crystal	space group	case	method	remark	result
Zn3MgSe4	P-43m, cubic	Pd_Mg, an ordered alloy	r2SCAN meta-GGA	-	Bader charge of the Pd atom in charge state 0 0.31 e; Bader charge of the Pd atom in charge state -1 0.15 e
4H-SiC	-	vanadium at the Si position, 4H polytype, quasi-cubic (k) Si site, charge +1	r2SCAN + T-matrix	not checked against measurements; the defect's scattering is probably a little low; a charged defect's resonance can depend on the cell's size	lowest resonance frequency of phonon scattering from scattering phase shifts, sharp and broad resonances alike 7.0 THz
amorphous InGaZnO_x (In/Ga/Zn molar ratio 2/1/2)	-	In atom (bonded to 5 O at 2.12 to 2.25 Å), defect-free, quenched sample 5	LAK on r2SCAN geometries	such values missed their lab check, which had only other elements; a learned potential made the glass	indium-115 quadrupolar coupling C_Q -137 MHz
hydroxylated α-cristobalite SiO2(101) (single silanols, 4.9 OH/nm²)	-	band of the O-H stretch of OH bonded to Ru and Si (one mode per cell) at the reacting site after the step O-Ru(C5H5)* + HCOOH → O-Ru(O2CH)* + CpH (earlier: RuCp2 binds at O-H and loses Cp as CpH), 1.6 nm² cell	r2SCAN+rVV10	the product may have lower forms	avg. bond length (stretching bonds) 0.964 angstrom; Cartesian spring constant between the bonded atoms along the internuclear axis 48.5 eV/Å²
H2O2* → OOH* + H* on Ir(111) at a MeCp precoverage of 1.9 nm⁻²	-	1.61 nm² cell	r2SCAN+rVV10//rev-vdW-DF2	the same calculation in rev-vdW-DF2 missed its lab check on clean surfaces' barriers; the clean surface's cell may differ in width	coverage-induced shift of the transition-state energy from its clean-surface value, both relative to the gas phase -0.18 eV
Ta5N6	P6_3/mcm, hexagonal	fluorine trapped by the nitrogen vacancy, F next to 4 Ta and 4 N, including the vacancy's formation, F taken from F2 gas, removed N referred to the pure element	RPBE on rescaled r2SCAN geometries	not checked against measurements; the real crystal is probably full of vacancies, unlike this ideal one	solution energy without ZPE correction -0.31 eV; solution energy including r2SCAN zero-point energy -0.29 eV
gaseous PH(SiH3)	-	name: hydrido(silyl)phosphorus	binary-encounter-Bethe (BEB) theory on G0W0 levels//ωB97X-D3(BJ)	not checked against measurements	Maxwellian-averaged ionization rate coefficient at an electron temperature of 2 eV 3.2e-16 m³/s; Maxwellian-averaged ionization rate coefficient at an electron temperature of 3 eV 2.5e-15 m³/s; Maxwellian-averaged ionization rate coefficient at an electron temperature of 5 eV 1.6e-14 m³/s; Maxwellian-averaged ionization rate coefficient at an electron temperature of 10 eV 7.5e-14 m³/s
single aluminum adatom on aluminum (111) with gold on a quarter of the top-layer lattice sites	-	-	RPBE	not checked against measurements; the added element's arrangement is assumed	adatom migration barrier for hopping in the most favourable direction 0.185 eV; Ea (exchange mechanism, adatom with surface atom) 0.133 eV
amorphous HfO2 with 6.7 OH per nm²	-	C atom (bonded to 3 H and C; one of 2 alike) of intact adsorbed SiH3(NEt2), coverage 0.84 per nm²	HSE06 ΔSCF on r2SCAN+rVV10 geometries	not checked against measurements; one small patch, and a learned potential made the glass	core-level C 1s binding-energy shift (relative to C bonded to 3 H and C in gaseous SiH3(NEt2)) -1.02 eV
amorphous indium-zinc oxide (2:1 In:Zn)	-	O atom (neighbours In at 2.08 Å (which has 5 O), In at 2.18 Å (5 O), In at 2.24 Å (6 O), In at 2.53 Å (6 O); 1.98 Å from the defect) at an O vacancy (charge +2; the missing O was bonded to 3 In; nearest metals In at 2.0 Å, In at 2.0 Å, In at 2.2 Å, In at 3.4 Å and In at 3.4 Å)	r2SCAN ΔSCF	not checked against measurements; a learned potential made the glass; without the cell's charged background, about 0.2 eV higher per unit of positive charge	O 1s core-level binding energy shift relative to the O average in the defect-free film 0.17 eV
added oxygen atom in amorphous Mo36Si18N46	-	in one cell, at the most stable site, with nearby atoms Si 1.67, Mo 2.14, Mo 2.16, Mo 2.46 Å away	r2SCAN meta-GGA	a most stable site has a host atom moved to another place, and a lower one may have been missed; a learned potential made the glass	q_Bader(O) -1.44 e; approximate V̄_O per atom 8.4 Å^3; cell magnetic moment with O minus without O -0.41 μ_B; max. displacement u_max of the host atoms (reached by N) 3.20 angstrom
4% biaxially tensile-strained free-standing ML 2H-MoS2 containing one C_S defect	-	-	rev-vdW-DF2	-	preferred charge state when the Fermi level lies at the middle of the band gap 0.00 e
C	Fd-3m	O on C's site, charge -1, 1 unpaired electron	HSE06 (partly with r2SCAN force constants) + T-matrix	not checked against measurements; leaves out scattering by the defect's spin or reorientation; rough, as its spin state depends on the k-points	lowest resonance frequency of phonon scattering from scattering phase shifts, sharp and broad resonances alike 9.8 THz
hydroxylated α-Al2O3(0001), with 15.3 bridging OH per nm²	-	ordered monolayer of the silanetriol C6H7F9O3Si (O-H* + R-Si(OH)3 → O-Si(OH)2R* + H2O, R = 1H,1H,2H,2H-perfluorohexyl), 3.41 molecules per nm², 2 per cell	optB88-vdW on rev-vdW-DF2 geometries	this kind of calculation missed its lab check; such changes were mostly too negative; the silanes aren't cross-linked	work function change upon coating (vacuum level shift, no band bending) 1.30 eV
reaction AlH(Me-amd)* → Al(Me-amd)* + H* on Al-terminated Ni2Al3(10-11)	-	Me-amd: N,N'-dimethylacetamidinate	rev-vdW-DF2	this method puts whole depositions too far uphill	reaction energy with each species adsorbed separately 0.17 eV
bare Re(0001)	-	ordered monolayer of the carboxylic acid C19H38O2 (R-COOH → RCOO* + ½ H2, R = octadecyl), 3.81 molecules per nm², 1 per cell	BEEF-vdW on rev-vdW-DF2 geometries	this kind of calculation missed its lab check; such changes were mostly too negative	Φ_coated − Φ_uncoated -1.60 eV